crystal & system & theory & remark & result \\
\hline
bare β-Ga2O3(010) & surface Ga atom (bonded to H and 3 O; level with the adsorbate-free surface's top heavy atom) beside reacted trisilylamine (split into H8NSi3 (on Ga and O) and H (on Ga)), coverage 0.73 per nm² & r2SCAN ΔSCF on r2SCAN+rVV10 geometries & its lab check passed, but had no case like this; the surface is metastable, as it has a lower form; other products may be lower & core-level Ga 2p3/2 binding-energy shift (relative to the substrate's own line) 0.15 eV; initial-state part of the Ga 2p3/2 shift (relative to the substrate's own line) 0.29 eV; final-state (screening) part of the Ga 2p3/2 shift (relative to the substrate's own line) -0.14 eV \\
bare GaN(10-10) & surface Ga atom (bonded to 3 N, and to N of the adsorbate; 0.1 Å below the adsorbate-free surface's top heavy atom) beside intact adsorbed HNMe2, coverage 1.01 per nm² & PBEsol ΔSCF on r2SCAN+rVV10 geometries & its lab check passed, but had no case like this & core-level Ga 2p3/2 binding-energy shift (relative to the substrate's own line) 0.21 eV \\